Calculated properties

With transition-state theory on rev-vdW-DF2//r2SCAN+rVV10, we obtain for the reaction [C6H5N]H* + MoOCl4 → [C6H5N]MoCl4(OH)* at a full inhibitor layer of aniline (bound by aniline → C6H6N* + ½ H2; 2.7 per nm²) on W (110), bare (surface cell area 1.48 nm², p = 10 Pa) (remark: not checked against measurements; with estimated vibrations) a Arrhenius activation energy of the reaction from the adsorbed state (400 °C) of 0.98 eV, a log10 of the rate constant of the reaction from the adsorbed state in s⁻¹ (400 °C) of 5.9, a log10 of the reverse rate constant in s⁻¹ (400 °C) of 11.1 and a log10 of the forward rate per site in s⁻¹, ignoring the reverse reaction (400 °C) of 4.1.
With HSE06-D3(BJ)//r2SCAN+rVV10, we obtain for the reaction C4H11O3Si* + H* → C4H10 + H2O3Si* at a full inhibitor layer of butyltrihydroxysilane (bound by Si(nBu)(OH)3 + OH* → SiC4H11O3* + H2O; 4.2 per nm²) on amorphous HfO2 with 6.7 OH per nm² (1.19 nm² cell) (remark: r2SCAN+rVV10 missed its lab check on layers' densities and losses; one patch of a glass that a learned potential made; other bonds change too) a reaction energy (to the adsorbed products) of 0.41 eV, a reaction energy (to the separated products) of 0.61 eV and a desorption energy of the gaseous product of 0.20 eV.